Computed values

Ni4 Si1 Sr1 [P3, No. 143] was studied in r2SCAN, where its density equals 6.06 g/cm3, its energy relative to competing phases equals 46 meV atom⁻¹, its crystal binding energy relative to isolated atoms equals 4.47 eV/atom and its electronic DOS g(E$_{F}$) equals 0.71 per eV per atom. Within r2SCAN, Al1 Co3 Zr2 [R$\bar{3}$m, No. 166] is found to have a heat of formation of -0.3 eV/atom. Within r2SCAN, the (0001) surface of Al1 Mn3 Y2 [R$\bar{3}$m, No. 166] is found to have a work function of 3.1 eV. Ga1 Sn1 Ti1 [Fddd, No. 70] was studied in r2SCAN, where its heat of formation equals -0.1 eV/atom. The (001) surface of As3 Sb1 Te6 [P2$_{1}$/m, No. 11] was studied in r²SCAN+rVV10, where its surface energy γ equals 0.2 J m-2. rock-salt scandium nitride [Fm$\bar{3}$m, No. 225] was studied in r2SCAN, where its theoretical minimum direct band gap equals 1.29 eV. Experiment gives it a smallest direct gap of 2.1 eV (rock-salt). Within PBEsol+DMFT at 600 K, paramagnetic, CaCoN [P42/mmc] (double counting: following, bands: pbesol, kelvin: 600) is found to have a paramagnetic DMFT band gap of 0.0 eV, a largest long-lived local moment along one axis in paramagnetic DMFT of 1.58 μ_B and a maximum instantaneous local moment along a single axis (DMFT) of 1.89 μ_B. VMoO5 [P4/n] was studied in r²SCAN+U, where its density equals 4.01 g/cm3 and its energy relative to competing phases equals 19 meV atom⁻¹.